DFT results

Compound & Case & Functional & Remark & Result \\
\hline
the reaction CH3N(CH3)CH2CH(CH2)O* → CH3N(CH3)CH2CHCH2* + O* on Al-terminated θ-CuAl2(001) & - & r2SCAN+rVV10//rev-vdW-DF2 & the same calculation in rev-vdW-DF2 missed its lab check; the surface itself rearranges & activation barrier from the adsorbed reactant 0.42 eV \\
reaction Ru(CH3C(CH2)CC(CH2)CH3)(EtCp)* → Ru(EtCp)* + CH3C(CH2)CC(CH2)CH3* on Ru(10-11) & - & rev-vdW-DF2 & this method missed its lab check & activation barrier from the adsorbed reactant 0.28 eV \\
reaction MeCpH* → (MeCp)* + H* on Ir(211) & MeCpH: 1-methylcyclopentadiene & r2SCAN+rVV10//rev-vdW-DF2 & the same calculation in rev-vdW-DF2 missed its lab check & activation barrier from the adsorbed reactant 0.69 eV; energy of the transition state relative to the gas-phase reactant -3.16 eV \\
Ta(CH$_3$O)(NH)* → Ta(CH$_3$OH)N* on the N-terminated ε-TaN(10$\bar{1}$1) surface & - & optB88-vdW//rev-vdW-DF2 & the same calculation in rev-vdW-DF2 missed its lab check & activation barrier from the adsorbed reactant 2.06 eV \\
SiHN(CH$_3$)$_2$* dissociation into N(CH$_3$)$_2$* and SiH* on Mo(110) & - & optB88-vdW//rev-vdW-DF2 & the same calculation in rev-vdW-DF2 missed its lab check & activation barrier from the adsorbed reactant 0.39 eV \\
elementary step CH$_3$CH$_2$CHC* + * → CH$_3$CHCHC* + H* on Co(0001) & - & rev-vdW-DF2 & this method missed its lab check & activation barrier from the adsorbed reactant 0.79 eV \\
the reaction CHNH* → CNH* + H* on Ni/Si-terminated NiSi(111) & - & RPBE//rev-vdW-DF2 & - & activation barrier from the adsorbed reactant 1.56 eV \\
the reaction AlH(CH3)Cl* → AlH(CH3)* + Cl* on Al-terminated Al3Ta(110) & - & optB88-vdW//rev-vdW-DF2 & the same calculation in rev-vdW-DF2 missed its lab check; the top lies below the separated reactants or products & activation barrier from the adsorbed reactant 0.40 eV; energy of the transition state relative to the gas-phase reactant -1.57 eV \\
reaction Mo((CH3)3CN)(NH)* → Mo((CH3)3CN)N* + H* on Mo/N-terminated β-Mo2N(001) & - & r2SCAN+rVV10//rev-vdW-DF2 & the same calculation in rev-vdW-DF2 missed its lab check; the program warned about an electronic state & activation barrier from the adsorbed reactant 1.53 eV \\
Ti(CH$_3$)Cl* dissociation to Ti(CH$_3$)* + Cl* on the (110) face of the γ phase of TiAl, Al-terminated & - & rev-vdW-DF2 & this method missed its lab check & activation barrier from the adsorbed reactant 0.96 eV \\
the reaction Si3H8* → SiH3SiH2* + SiH3* on Si-terminated tetragonal MoSi2(112) & - & optB88-vdW//rev-vdW-DF2 & the same calculation in rev-vdW-DF2 missed its lab check & activation barrier from the adsorbed reactant 0.63 eV; energy of the transition state relative to the gas-phase reactant -0.01 eV \\
elementary step CCCH$_2$O* + * → CH$_2$CC* + O* on Cu(111) & - & RPBE//rev-vdW-DF2 & - & activation barrier from the adsorbed reactant 0.79 eV \\
reaction Ta(CH3NCH2)(N(CH3)2)* → Ta(N(CH3)2)* + CH3NCH2* on Si-terminated TaSi2(10-12) & - & rev-vdW-DF2 & this method missed its lab check; the saddle has no imaginary mode on a rigid slab; the barrier may be too low, as DFT didn't follow the whole path & activation barrier from the adsorbed reactant 1.23 eV \\
the reaction CH2OH* → CHOH* + H* on Sc/Si-terminated ScSi(010) (axes c < a < b) & - & rev-vdW-DF2 & this method missed its lab check & activation barrier from the adsorbed reactant 1.67 eV \\
the reaction EtCpH* → (EtCp)* + H* on Rh(211) & EtCpH: 1-ethylcyclopentadiene & r2SCAN+rVV10//rev-vdW-DF2 & the same calculation in rev-vdW-DF2 missed its lab check; the slab's lower magnetic state isn't used & activation barrier from the adsorbed reactant 0.55 eV; energy of the transition state relative to the gas-phase reactant -2.80 eV \\
H atom transfer from adsorbed SiH$_3$CH$_3$ to the Si-terminated C54-TiSi$_2$(111) surface, leaving SiH$_2$CH$_3$* & - & rev-vdW-DF2 & this method missed its lab check; only an estimate, as no saddle converged & activation barrier from the adsorbed reactant 0.03 eV; energy of the transition state relative to the gas-phase reactant -0.40 eV \\
SiHBr(ads) → SiBr(ads) + H(ads) on Si-terminated tetragonal WSi$_2$(112) & - & r2SCAN+rVV10//rev-vdW-DF2 & the same calculation in rev-vdW-DF2 missed its lab check; the surface itself rearranges; the barrier may be too low, as DFT didn't follow the whole path & activation barrier from the adsorbed reactant 0.66 eV \\
SiI$_3$* ⟶ SiI$_2$* + I* at the Si-terminated (011) facet of IrSi (lattice constants b < a < c) & - & RPBE//rev-vdW-DF2 & the saddle has no imaginary mode on a rigid slab & activation barrier from the adsorbed reactant 0.00 eV \\
*CH$_3$CH(CH$_3$)CH(CH$_3$)CH$_3$ → *CH$_3$CH(CH$_3$)C(CH$_3$)CH$_3$ + *H on RuAl(100) (Al-terminated) & - & rev-vdW-DF2 & this method missed its lab check & activation barrier from the adsorbed reactant 1.71 eV; energy of the transition state relative to the gas-phase reactant 1.20 eV \\
SiH$_3$SiH$_2$SiH$_2$ dissociation into SiH$_2$SiH$_2$ and SiH$_3$ on the Ni-terminated (100) surface of δ-Ni$_2$Si (lattice axes b < a < c) & - & rev-vdW-DF2 & this method missed its lab check; an adsorbate has partly split; an earlier saddle may be higher & activation barrier from the adsorbed reactant 0.18 eV \\
the reaction H2* → 2 H* on Si-terminated CoSi2(111) & - & RPBE//rev-vdW-DF2 & the saddle is mainly another motion than the bond's breaking & activation barrier from the adsorbed reactant 0.66 eV; energy of the transition state relative to the gas-phase reactant 0.67 eV \\
AlH$_2$(N(CH$_3$)$_3$)* → AlH$_2$* + N(CH$_3$)$_3$* on Al/Ni-terminated NiAl(110) & - & optB88-vdW//rev-vdW-DF2 & the same calculation in rev-vdW-DF2 missed its lab check & activation barrier from the adsorbed reactant 0.69 eV \\
the reaction Pt(cyclo[CH2CH2CHCHCH2CHCHCH])(CH3)2* → Pt(CH3)2* + cyclo[CH2CH2CHCHCH2CHCHCH]* on Si-terminated PtSi(011) (axes b < a < c) & - & rev-vdW-DF2 & this method missed its lab check; the saddle is mainly another motion than the bond's breaking & activation barrier from the adsorbed reactant 1.04 eV \\
*AlHF$_2$ → *AlF$_2$ + *H on Al$_3$Ti(110) (Al-terminated) & - & r2SCAN+rVV10//rev-vdW-DF2 & the same calculation in rev-vdW-DF2 missed its lab check & activation barrier from the adsorbed reactant 0.38 eV; energy of the transition state relative to the gas-phase reactant -1.75 eV \\
surface dissociation step CNH* + * → CN* + H* on N/Ti-terminated TiN(100) & - & optB88-vdW//rev-vdW-DF2 & the same calculation in rev-vdW-DF2 missed its lab check & activation barrier from the adsorbed reactant 0.66 eV \\
surface dissociation step CH$_3$CH(CH$_2$)NC(CH$_3$)NCH(CH$_3$)CH$_3$* + * → CH$_3$CH(CH$_3$)NC(CH$_3$)NC(CH$_2$)CH$_3$* + H* on Co/Si-terminated CoSi(100) & - & RPBE//rev-vdW-DF2 & the barrier may be too low, as DFT didn't follow the whole path & activation barrier from the adsorbed reactant 0.91 eV \\
the reaction CH3N(C)CH2CN(CH)CH3* → CH3N(C)CH2CNCH3* + CH* on Ni(111) & - & r2SCAN+rVV10//rev-vdW-DF2 & the same calculation in rev-vdW-DF2 missed its lab check & activation barrier from the adsorbed reactant 0.55 eV \\